the Σ3 (7 7 -11)/(-5 -5 13)[1-10] asymmetric tilt grain boundary in fcc Al was studied in r2SCAN (remark: this method missed its lab check), where its specific grain boundary energy equals 0.517 J/m² and its V$_{exc}$ per unit area equals 0.34 Å. Within r2SCAN-D4//ωB97X-D3(BJ), the SiHCl + Cl⁺ + 2e⁻ channel in the electron ionization of gas-phase SiHCl$_2$ (remark: not checked against measurements) is found to have a thermodynamic energy threshold E$_{thr}$ at 0 K of 16.71 eV. Within ωB97M-V/SMD//B3LYP-D4, the cleavage of the Ge–Si bond by aqueous F⁻ in the Ge(OH)$_2$F-SiH$_3$ cluster model of SiGe (3 additional explicit water molecules, 1 M etchant, associative mechanism) (remark: this method missed its lab check) is found to have a ΔG of the reactant complex vs. separated reactants (25 °C) of 22.5 kJ/mol, a Gibbs free energy of the first intermediate (adduct) relative to the separated reactants at 25 °C of 3.9 kJ/mol, a ΔG(isolated reactants → transition state 2) for cleavage of the Ge–Si bond at 25 °C of 155.6 kJ/mol, a free energy of intermediate 2, with the bond cleaved and a new group on the centre, relative to the isolated reactants at 25 °C of 150.0 kJ/mol and a product-complex free energy at 25 °C, referenced to the free reactants of -27.9 kJ/mol. An O atom (neighbours Ga at 1.86 Å (which has 4 O), In at 2.06 Å (6 O), In at 2.17 Å (6 O); 3.73 Å from the defect) at an O vacancy holding one H (charge -1; as H on metal; the missing O was bonded to 3 In and 1 Ga; nearest metals In at 1.6 Å, In at 1.7 Å, In at 2.5 Å, In at 3.3 Å and In at 3.4 Å) in amorphous In-Ga-Zn oxide (In:Ga:Zn = 4:1:1) was studied in r2SCAN (remark: not checked against measurements; a learned potential made the glass; it may ionize in a larger cell; metals trap two of the electrons, and in HSE06 such forms are almost never as stable as charge +1; without the cell's charged background, about 0.2 eV higher per unit of positive charge; with the core hole its sign may differ), where its initial-state O 1s binding energy relative to the average for oxygen in the defect-free film equals -0.55 eV and its initial-state chemical shift of the O 1s XPS binding energy from the same atom's defect-free value equals -0.92 eV. Within HSE06+rVV10 on r2SCAN+rVV10 geometries, Co adatom on a free-standing 1T-PtS$_2$ monolayer containing a single top-layer S vacancy (adatom arriving from the upper side, at its relaxed position, 47-atom periodic layer) is found to have a highest occupied level relative to vacuum on the atom side of -6.58 eV and a lowest unoccupied level relative to vacuum on the atom side of -4.67 eV. InP (F-43m) with Sn on 3.7% of the In sites (7.3×10²⁰ cm⁻³) (periodic array of neutral dopants, at the undoped r2SCAN+rVV10 lattice, no spin-orbit coupling) was studied in HSE06 on r2SCAN geometries (remark: this method missed its lab check; the Fermi level is uncertain; the sampled k-points may miss some valleys), where its E$_F$ − E$_V$ equals 2.341 eV and its shift of the absorption edge to higher energy equals 1.048 eV. the reaction SiHCl* → SiH* + Cl* on Si-terminated ZrSi2(021) (axes c < a < b) was studied in rev-vdW-DF2 (remark: not checked against measurements), where its reaction energy with each species adsorbed separately equals -0.80 eV. L12 Al$_3$Lu was studied in r2SCAN (remark: not checked against measurements), where its S$_F$, summed over both spins equals 23.1 Å⁻², its ⟨v$_F$⟩ equals 10.5 ×10⁵ m/s and its g(E$_F$), electronic density of states per atom at the Fermi level equals 0.277 states/(eV atom). Within r2SCAN+rVV10, dicarbonyl(methylcyclopentadienyl)(nitrosyl)molybdenum adsorbed on a full inhibitor layer of bis(dimethylamino)dimethylsilane (bound by SiMe2(NMe2)2 → SiC4H12N* + C2H6N*; 1.1 per nm²) on bare TiN(100) (1.78 nm² cell) (remark: it binds more strongly between the inhibitors) is found to have a closest approach of the molecule's O to any surface Ti atom of 1.84 Å, a precursor Mo height above the top non-hydrogen atom of the undisturbed layer of 1.6 Å and a net QTAIM (Bader) charge of the adsorbed species of -1.30 e. Within ωB97M-V/SMD//B3LYP-D4 with no outer waters, the aqueous conversion of [Ru(C7H4O3)(H2O)4]⁺ (octahedral, doublet, ligand bound by 1 carboxyl O and 1 phenolic O) to [Ru(C7H5O3)(OH)(H2O)3]⁺ (octahedral, doublet, ligand bound by 1 carboxyl O and 1 phenolic O, protonated at carboxyl O) (balanced by liquid water; ligand, in any protonation state: salicylate) (remark: not checked against measurements) is found to have a standard Gibbs free energy change at 25 °C of 12.9 kJ/mol. the gas-phase dissociative electron attachment e⁻ + InMe2(OMe) → InMe(OMe) + CH3⁻ was studied in ωB97M-V//ωB97X-D3(BJ) (remark: not checked against measurements), where its thermodynamic energy threshold E$_{thr}$ at 0 K equals 2.62 eV. Within ωB97M-V//ωB97X-D3(BJ), ion-pair production in the gas phase (e + OsOCl$_2$ → OsOCl⁺ + Cl⁻ + e) (remark: not checked against measurements; a ground state's spin is unsure) is found to have a thermodynamic energy threshold E$_{thr}$ at 0 K of 9.54 eV.